First-principles data

[HSE] NaAg2SI in P4/mbm: theoretical Eg = 1.3 eV
[r²SCAN] orthorhombic Ti₂MoSi₆ in C222: theoretical Eg = 0.0 eV
[HSE06+D3] triclinic SO₃I₂Cl in P-1: theoretical Eg = 1.3 eV
[r²SCAN] orthorhombic ThMnAl in Imma: theoretical Eg = 0.0 eV
[HSE] hexagonal CuVS₂ in P6₃mc: theoretical Eg = 1.3 eV
[r²SCAN] rhombohedral Na₃GdBr₆ in R-3: theoretical Eg = 3.5 eV
[r2SCAN+rVV10] Ba3AsI3 in R3c: theoretical Eg = 1.9 eV
[r2SCAN0] monoclinic MgB₂O₄ in C2: theoretical Eg = 10.2 eV